Formula, Case, Theory, Remark, Principal ¹⁷O hyperfine value (smallest in size) [MHz], Principal ¹⁷O hyperfine value (middle in size) [MHz], Principal ¹⁷O hyperfine value (largest in size) [MHz], Core-polarization part of the isotropic ¹⁷O hyperfine coupling [MHz]
monoclinic ZrO2, "cobalt incorporated on the zirconium sublattice (Co_Zr), charge -1, spin 2, about C1 symmetry, nucleus: O with 3 Zr at 2.12 to 2.25 Å and 1 Co at 2.30 Å, 2.3 Å from the atom with the most spin", HSE06, -, -4.59, -4.99, -12.2, 1.66
m-HfO2, "aluminum–tantalum defect pair (Al_Hf–Ta_Hf), charge +1, spin 1/2, about C1 symmetry, nucleus: O with 1 Al at 2.08 Å and 2 Hf at 2.28 to 2.31 Å, with the most spin", HSE06, "a lower, rearranged state exists", 76.9, 77.8, -306, 109
B1 MgO, "boron–scandium defect pair (B_Mg–Sc_Mg), charge -1, spin 1/2, about Cs symmetry, nucleus: O with 5 Mg at 1.96 to 2.06 Å, 2.73 Å from the atom with the most spin, mean of 2 alike", HSE06, -, -34.1, -34.1, -47.8, 2.99
monoclinic Ga2O3, "iron–magnesium defect pair (Fe_Ga–Mg_Ga), charge 0, spin 2, on the Ga site with 6 O at a mean 2.00 Å and the Ga site with 6 O at a mean 2.00 Å, about C1 symmetry, nucleus: O with 3 Ga at 1.86 to 2.07 Å and 1 Fe at 2.10 Å, 2.1 Å from the atom with the most spin", HSE06, -, -8.64, -8.90, -22.1, 3.32